Calculated properties

PSe2F in Amm2 was studied in PBEsol, where its average volume per atom equals 27.5 Å3/atom.